Within CCSD(T)//ωB97X-D3(BJ), the gas-phase electron-impact dissociative ionization e + TiH2 → TiH⁺ + H + 2e (remark: not checked against measurements) is found to have a 0 K thermochemical limit for the reaction of 9.35 eV.

SiH2(NEt2)2 adsorbed on TiN(111), with a full layer of NH in the places of the next N (coverage 0.68 per nm², intact) was studied in rev-vdW-DF2 (remark: not checked against measurements; an idealized termination), where its adsorption energy E_ads (negative = exothermic) equals -0.66 eV.

The Ir_Hf defect in monoclinic HfO2 (P2_1/c, no. 14) was studied in DD-RSH-CAM, where its nearest-neighbor Ir-O distance (charge state +3) equals 1.89 Å, its off-center displacement of Ir (charge state +3) equals 0.12 Å, its nearest-neighbor Ir-O distance (charge state +2) equals 1.84 Å, its off-center displacement of Ir (charge state +2) equals 0.28 Å, its nearest-neighbor Ir-O distance (charge state +1) equals 1.89 Å and its off-center displacement of Ir (charge state +1) equals 0.22 Å.

Within DFT-HSE06, an O vacancy with added H near the interface of amorphous Al2O3 on amorphous SiO2 (0.6 Å into the amorphous Al2O3 from interface 1) (remark: one site in one model; the passivant doesn't stay bonded at the defect; includes a wider rearrangement of the stack; an unsure charge correction; its depth differs with its charge; this method missed its lab check) is found to have a (+3/+1) charge transition level above the VBM of amorphous Al2O3 of 1.55 eV.

An In atom (bonded to 5 O; 3.63 Å from the defect) at interstitial H (charge +1; as a hydroxyl; nearest metals Zn at 2.5 Å, Zn at 2.7 Å, Ga at 2.8 Å, In at 2.8 Å and In at 2.9 Å) in amorphous In-Ga-Zn-O (In:Ga:Zn = 2:2:1) was studied in LAK on r2SCAN geometries (remark: such values missed their lab check, which had only other elements; a learned potential made the glass), where its ¹¹⁵In quadrupolar coupling constant C_Q equals 112 MHz.

Within DFT-r2SCAN, substitutional indium (In_Al) near the interface in an amorphous Al2O3-on-InGaZnO4 stack, both layers amorphous (5-coordinated site (all O) in amorphous InGaZnO4, 0.2 Å away from interface 1) (remark: one site in one model; a metastable level in HSE06; the same calculation in HSE06 missed its lab check) is found to have a (+2/+1) charge transition level above the VBM of amorphous InGaZnO4 of 0.44 eV and a (+1/0) charge transition level above the VBM of amorphous InGaZnO4 of 0.13 eV.

the reaction Ni(dmap)2* + H* → Ni(dmap)* + Hdmap* on Ni(111) (Hdmap: 1-dimethylamino-2-propanol, dmap: 1-dimethylamino-2-propoxide) was studied in RPBE//rev-vdW-DF2 (remark: the saddle is only one stage's, and another may be higher; DFT didn't follow the whole path), where its ETS − EIS, with the reactants adsorbed separately as the initial state equals 1.03 eV.

Within scalar-relativistic LDA, a single gas-phase pair of neutral Sr and Cd atoms (lowest-lying state found, central collision (b = 0), energy in the centre-of-mass frame) (remark: not checked against measurements) is found to have a r_min at 1 eV of 2.585 Å, a r_min at 3 eV of 2.242 Å, a r_min at 10 eV of 1.828 Å, a r_min at 30 eV of 1.493 Å, a r_min at 100 eV of 1.175 Å and a r_min at 300 eV of 0.923 Å.